Simulation summary

[GGA-PBEsol] triclinic As3Nb4O16P (space group #1): heat of formation = -2.15 eV/atom
[r2SCAN+rVV10] CaFeOS (space group P63mc), neutral Fe vacancy, 32-atom cell, from the pure elements (remark: not the ground state; doubtful: it includes the strain energy of another functional's geometry): formation enthalpy = 0.12 eV
[GGA-PBEsol] trigonal Al3CuPt (11-20) (space group #156), 8.4 Å film: ⟨dNN⟩ = 2.481 angstrom, film thickness t from the outermost nuclear positions = 6.476 angstrom, minimum distance between any two atoms = 2.446 angstrom
[r2SCAN+D3(BJ)] Zr3WO8 (space group P-4m2): heat of formation = -3.18 eV/atom
[revPBE+D3] rhombohedral antimony telluride (Sb2Te3) (space group #166), isolated sheet, 3 layers: hole conductivity effective mass (directional harmonic mean) = 0.297 m_0
[optB88-vdW] 1T-platinum diselenide, isolated sheet, 2 layers: ionization potential = 5.21 eV
[GGA-PBE] tetragonal Li3PS2Se2 (100) (space group #113), 12.3 Å film: ionization potential = 5.93 eV
[GGA-PBE] trigonal C4GeSi3Sn2 (space group #156): D(E) averaged from about 0.4 eV below to about 0.4 eV above EF = 0.101 states/eV per atom
[r²SCAN] cubic sodium bismuthide (Na3Bi) (space group #225): mean atomic volume = 27.5 A^3/atom
[PET-OMAD-S (machine-learned potential)] monoclinic GeO4Si (001) (space group #14), 9.4 Å film: E_surf = 1.78 J/m^2
[HSE06@PBE] GaTe (space group R3m), sheet, 2 layers (remark: doubtful): E_vac − E_CBM = 3.77 eV
[B3LYP] beta-Ge3N4 (space group P63/m): calculated largest gap near EF = 4.083 eV, calculated energy gap between occupied and unoccupied states = 4.083 eV